Computed values

With DFT-PBEsol, we obtain for the (100) surface of Al2Ni [I4/mmm, no. 139] (4.0 Å thin film) a density of states within about 0.2 eV of the Fermi level of 0.640 states/eV per atom.

With DFT-PBEsol, we obtain for the (100) surface of WSi2C3 [Imm2, no. 44] (6.1 Å thin film) a density of states within about 0.2 eV of the Fermi level of 0.452 states/eV per atom.

With DFT-PBEsol, we obtain for the (100) surface of Co3B [Pnma, no. 62] (7.6 Å thin film) a density of states within about 0.2 eV of the Fermi level of 0.978 states/eV per atom, a spin polarisation near the Fermi level of -63.79 % and a largest spin moment on one atom of 1.604 μB.

Calculations on a (110) film of Fe2PtAu (about 8 Å thick) with DFT (r2SCAN) yield a density of states within about 0.2 eV of the Fermi level of 0.645 states/eV per atom, a spin polarisation near the Fermi level of -56.38 % and a largest spin moment on one atom of 3.261 μB.

Calculations on the (001) surface of Ag3Te2 [P-421m, no. 113] (5.1 Å thin film) with DFT-PBEsol yield a density of states within about 0.2 eV of the Fermi level of 1.014 states/eV per atom.

With DFT (r2SCAN), we obtain for Au2AgZn4 [R-3m] a density of states within about 0.2 eV of the Fermi level of 0.259 states/eV per atom.

With DFT (LDA), we obtain for the (0001) surface of hcp Hf [P63/mmc] (10.0 Å film) a density of states within about 0.2 eV of the Fermi level of 1.262 states/eV per atom.

With DFT (r2SCAN), we obtain for Ni5GeS2 [I4/mmm, no. 139] a density of states within about 0.2 eV of the Fermi level of 0.620 states/eV per atom.

With DFT (r2SCAN), we obtain for the (10-10) surface of Cu2Pt3 [P-3m1, no. 164] (9.4 Å thin film) a density of states within about 0.2 eV of the Fermi level of 0.853 states/eV per atom.

Calculations on Al2AuCa [Cmcm, no. 63] with HSEsol yield a density of states within about 0.2 eV of the Fermi level of 0.251 states/eV per atom.

With HSEsol, we obtain for the (001) surface of Hf2Sb [I4/mmm, no. 139] (14.2 Å thin film) a density of states within about 0.2 eV of the Fermi level of 0.895 states/eV per atom.

With optB86b-vdW, we obtain for AlCoTi [Cmcm, no. 63] a density of states within about 0.2 eV of the Fermi level of 0.721 states/eV per atom.

With DFT-PBEsol, we obtain for V3W [Cmcm] a density of states within about 0.2 eV of the Fermi level of 1.294 states/eV per atom.

Calculations on the (110) surface of Al3NiCoRh [P4mm, no. 99] (8.2 Å thin film) with DFT-PBEsol yield a density of states within about 0.2 eV of the Fermi level of 0.474 states/eV per atom, a spin polarisation near the Fermi level of -2.60 % and a largest spin moment on one atom of 0.173 μB.

With DFT-PBEsol, we obtain for Cr3N2 [R-3c, no. 167] a density of states within about 0.2 eV of the Fermi level of 0.950 states/eV per atom.

Calculations on the (110) surface of WVGe4 [C2/m, no. 12] (9.1 Å thin film) with DFT (LDA) yield a density of states within about 0.2 eV of the Fermi level of 0.614 states/eV per atom.

With rVV10, we obtain for a 2D sheet of TiWZr2Te8 [C2/m, no. 12] (layer count 2) a density of states within about 0.2 eV of the Fermi level of 0.624 states/eV per atom.

Calculations on the (100) surface of NiIr4Ru4 [I4/mmm, no. 139] (8.0 Å thin film) with DFT-PBEsol yield a density of states within about 0.2 eV of the Fermi level of 1.322 states/eV per atom.

With DFT (r2SCAN), we obtain for the (10-10) surface of GaAu2Y3Mg3 [P-62m, no. 189] (6.6 Å thin film) a density of states within about 0.2 eV of the Fermi level of 0.956 states/eV per atom.

With DFT (r2SCAN), we obtain for the (100) surface of Co2RuTa [I4/mmm, no. 139] (7.4 Å thin film) a density of states within about 0.2 eV of the Fermi level of 1.118 states/eV per atom.

With DFT (LDA), we obtain for the (110) surface of Co5GaAl4 [P4/mmm] (6.0 Å film) a density of states within about 0.2 eV of the Fermi level of 0.907 states/eV per atom.

Calculations on the (110) surface of Zn5Cu4Rh [P4/mmm, no. 123] (8.3 Å thin film) with r²SCAN+SOC yield a density of states within about 0.2 eV of the Fermi level of 0.378 states/eV per atom.

Calculations on a (110) film of MgYPt2 (about 7 Å thick, with Al for the outermost Mg) with DFT (r2SCAN) yield a density of states within about 0.2 eV of the Fermi level of 0.310 states/eV per atom.

Calculations on BiSn2Ga2 [I4/mmm, no. 139] with WC yield a density of states within about 0.2 eV of the Fermi level of 0.573 states/eV per atom.